Calculations on a single molybdenum adatom on Ta(110) whose surface layer is a quarter Mn with DFT (PBEsol) (remark: the clean slab's structure differs between functionals; the added element's arrangement is assumed) yield an energy change when the adatom swaps with a surface atom of 0.312 eV.